Calculated properties

Q: What does B3LYP-D4/C-PCM give for the second transition state of Zr-O bond breaking during aqueous etching of ZrO<sub>2</sub> with H<sub>3</sub>PO<sub>4</sub> (modeled by the Zr(OH)<sub>3</sub>-OZr(OH)<sub>3</sub> cluster) (6 further explicit waters, etchant at 1 mol/L, a path on which the metal first binds the new group; at this point: Zr-O breaks)?
A: The Zr–O_LG distance (LG: leaving group) is 3.261 Å and the magnitude of the imaginary vibrational frequency is 82 1/cm.

Q: What does B3LYP-D4/C-PCM give for the third intermediate in the aqueous cleavage of the Zr-O bond of Zr(OH)3-OZr(OH)3 (a cluster model of ZrO2) by HO2⁻ (keeping its O-O bond) (3 further explicit waters, etchant at 1 mol/L, a path on which the metal first binds the new group; at this point: with the bond whole and a new group other than water on the metal)?
A: The Zr–O_LG distance (LG: leaving group) is 2.184 Å.